Simulation summary

compound  case  functional  remark  result
amorphous In-Zn-O with In:Zn = 2:1  In atom (neighbours O at 2.06, 2.11, 2.19 and 2.33 Å; nearest metal In at 3.26 Å; 1.96 Å from the defect) with the most spin in its sphere at an O vacancy with one H 3.3 Å away (charge 0; as H on metal; the missing O was bonded to 1 In and 2 Zn; the metals nearest to the vacant site are In at 2.0 Å, In at 2.0 Å, In at 2.6 Å, In at 2.7 Å and In at 3.8 Å)  r2SCAN  a learned potential made the glass; it may ionize in a larger cell; this form is never the stable one in HSE06  s-channel spin population in the atom's projector augmented-wave sphere 0.059 electrons; l = 1 projected spin population in the atom's PAW augmentation sphere 0.055 electrons; local d spin magnetization in the PAW sphere 0.008 electrons
In-Ga-Zn oxide (amorphous, 4:2:3 metal atomic ratio)  O atom (neighbours Ga at 1.86 Å (which has 3 O), Zn at 2.04 Å (4 O), In at 2.21 Å (5 O), In at 2.29 Å (6 O); 3.42 Å from the defect) at an O vacancy holding one H (charge 0; as H on metal; the missing O was bonded to 1 In, 1 Ga and 2 Zn; nearest metals Zn at 1.8 Å, Ga at 1.9 Å, Zn at 2.1 Å, In at 2.6 Å and Zn at 3.3 Å)  HSE06 on r2SCAN geometries  a learned potential made the glass; it may ionize in a larger cell; this form is never the stable one in HSE06  s-channel spin population in the atom's projector augmented-wave sphere 0.011 electrons; l = 1 projected spin population in the atom's PAW augmentation sphere 0.038 electrons
amorphous InGaZnO4 quenched at 270 K/ps  O atom (neighbours Ga at 1.87 Å (which has 4 O), Ga at 2.02 Å (5 O), In at 2.27 Å (6 O); 5.47 Å from the defect) at an O vacancy holding one H (charge 0; as H on metal; the missing O was bonded to 2 In, 1 Ga and 1 Zn; nearest metals Ga at 1.8 Å, Zn at 2.0 Å, In at 2.3 Å, In at 3.6 Å and In at 3.7 Å)  r2SCAN  a learned potential made the glass; this form is never the stable one in HSE06  s-channel spin population in the atom's projector augmented-wave sphere 0.009 electrons; l = 1 projected spin population in the atom's PAW augmentation sphere 0.051 electrons
amorphous Ga-Zn-O with Ga:Zn = 5:1  O atom (neighbours Ga at 1.86 Å (which has 3 O), Ga at 1.88 Å (5 O), Ga at 1.96 Å (5 O); 3.44 Å from the defect) at an O vacancy holding one H (charge 0; as H on metal; the missing O was bonded to 3 Ga and 1 Zn; nearest metals Ga at 1.6 Å, Ga at 1.9 Å, Ga at 2.0 Å, Zn at 2.6 Å and Ga at 3.5 Å)  r2SCAN  a learned potential made the glass; this form is never the stable one in HSE06  s-channel spin population in the atom's projector augmented-wave sphere 0.007 electrons; l = 1 projected spin population in the atom's PAW augmentation sphere 0.045 electrons
amorphous In-Ga-O with In:Ga = 1:5  In atom (neighbours O at 2.04, 2.09, 2.11, 2.13 and 2.24 Å; nearest metal Ga at 2.90 Å; 3.34 Å from the defect) at an O vacancy with one H 3.9 Å away (charge 0; as H on metal; the missing O was bonded to 1 In and 2 Ga; the metals nearest to the vacant site are Ga at 1.8 Å, In at 1.8 Å, Ga at 2.3 Å, In at 3.3 Å and Ga at 3.5 Å)  HSE06 on r2SCAN geometries  a learned potential made the glass; this form is never the stable one in HSE06  s-channel spin population in the atom's projector augmented-wave sphere -0.002 electrons; l = 1 projected spin population in the atom's PAW augmentation sphere -0.002 electrons; local d spin magnetization in the PAW sphere 0.000 electrons
amorphous In-Ga-Zn oxide (In:Ga:Zn = 1:3:6)  In atom (neighbours O at 2.03, 2.06, 2.10 and 2.13 Å; nearest metal Zn at 2.96 Å; 4.64 Å from the defect) at an O vacancy holding one H (charge 0; as H on metal; the missing O was bonded to 1 Ga and 3 Zn; nearest metals Zn at 1.6 Å, Ga at 1.8 Å, Zn at 2.2 Å, Zn at 2.7 Å and Zn at 3.5 Å)  HSE06 on r2SCAN geometries  a learned potential made the glass; this form is never the stable one in HSE06  s-channel spin population in the atom's projector augmented-wave sphere 0.006 electrons; l = 1 projected spin population in the atom's PAW augmentation sphere 0.003 electrons; local d spin magnetization in the PAW sphere 0.000 electrons
amorphous Ga-Zn-O with Ga:Zn = 1:2  O atom (neighbours Ga at 1.81 Å (which has 4 O), Zn at 1.91 Å (3 O), Zn at 1.93 Å (4 O); 3.91 Å from the defect) at an O vacancy holding one H (charge 0; as H on metal; the missing O was bonded to 1 Ga and 3 Zn; nearest metals Ga at 2.0 Å, Zn at 2.0 Å, Zn at 2.3 Å, Zn at 2.4 Å and Ga at 3.6 Å)  r2SCAN  a learned potential made the glass; this form is never the stable one in HSE06  s-channel spin population in the atom's projector augmented-wave sphere 0.004 electrons; l = 1 projected spin population in the atom's PAW augmentation sphere 0.036 electrons
In-Ga-Zn oxide (amorphous, 2:3:1 metal atomic ratio)  In atom (neighbours O at 2.16, 2.17, 2.18, 2.20, 2.22 and 2.28 Å; nearest metal Ga at 3.24 Å; 5.4 Å from the defect) at an O vacancy holding one H (charge 0; as H on metal; the missing O was bonded to 2 In and 2 Ga; nearest metals Ga at 2.0 Å, Ga at 2.0 Å, In at 2.5 Å, In at 2.5 Å and In at 3.5 Å)  HSE06 on r2SCAN geometries  a learned potential made the glass; this form is never the stable one in HSE06  s-channel spin population in the atom's projector augmented-wave sphere 0.003 electrons; l = 1 projected spin population in the atom's PAW augmentation sphere 0.002 electrons; local d spin magnetization in the PAW sphere 0.001 electrons
amorphous In-Ga-Zn oxide (In:Ga:Zn = 4:1:1)  O atom (neighbours In at 2.11 Å (which has 4 O), In at 2.11 Å (5 O), In at 2.24 Å (5 O); 2.19 Å from the defect) at an O vacancy with one H 3.5 Å away (charge 0; as H on metal; the missing O was bonded to 2 In, 1 Ga and 1 Zn; the metals nearest to the vacant site are Zn at 1.9 Å, In at 1.9 Å, Zn at 2.7 Å, In at 2.7 Å and In at 3.5 Å)  r2SCAN  a learned potential made the glass; it may ionize in a larger cell; this form is never the stable one in HSE06  s-channel spin population in the atom's projector augmented-wave sphere 0.006 electrons; l = 1 projected spin population in the atom's PAW augmentation sphere 0.093 electrons
In-Ga-Zn oxide (amorphous, 1:4:1 metal atomic ratio)  Ga atom (neighbours O at 1.87, 1.90 and 1.90 Å; nearest metal Ga at 3.03 Å; 1.72 Å from the defect) with the most spin in its sphere at an O vacancy with one H 2.3 Å away (charge 0; as H on metal; the missing O was bonded to 1 In and 2 Ga; the metals nearest to the vacant site are Ga at 1.7 Å, Ga at 2.0 Å, In at 2.2 Å, Zn at 3.1 Å and Ga at 3.2 Å)  LAK on r2SCAN geometries  a learned potential made the glass; this form is never the stable one in HSE06  s-channel spin population in the atom's projector augmented-wave sphere 0.157 electrons; l = 1 projected spin population in the atom's PAW augmentation sphere 0.121 electrons; local d spin magnetization in the PAW sphere 0.004 electrons
a-Ga2O3  Ga atom (neighbours O at 1.80, 1.85, 1.88 and 1.93 Å; nearest metal Ga at 2.98 Å; 7.28 Å from the defect) at an O vacancy (charge +1; the missing O was bonded to 3 Ga; nearest metals Ga at 1.9 Å, Ga at 2.2 Å, Ga at 3.1 Å, Ga at 3.1 Å and Ga at 3.2 Å)  HSE06 on r2SCAN geometries  a learned potential made the glass; this form is never the stable one in HSE06  s-channel spin population in the atom's projector augmented-wave sphere 0.012 electrons; l = 1 projected spin population in the atom's PAW augmentation sphere 0.013 electrons; local d spin magnetization in the PAW sphere 0.003 electrons
amorphous Ga-Zn-O with Ga:Zn = 1:1  O atom (neighbours Ga at 1.82 Å (which has 3 O), Zn at 1.90 Å (4 O), Ga at 1.96 Å (5 O); 3.02 Å from the defect) at an O vacancy holding one H (charge 0; as H on metal; the missing O was bonded to 1 Ga and 3 Zn; nearest metals Zn at 1.8 Å, Zn at 1.9 Å, Ga at 1.9 Å, Ga at 2.9 Å and Zn at 3.0 Å)  LAK on r2SCAN geometries  a learned potential made the glass; it may ionize in a larger cell; this form is never the stable one in HSE06  s-channel spin population in the atom's projector augmented-wave sphere 0.007 electrons; l = 1 projected spin population in the atom's PAW augmentation sphere 0.046 electrons